Simulation summary

TaTiW2 [Imm2]
functional: MS2
formation energy: -0.05 eV/atom

Hf2PtS3Se3 [P3m1]
functional: r²SCAN+rVV10
lowest optical phonon at the zone centre (negative if imaginary): 20.51 cm⁻¹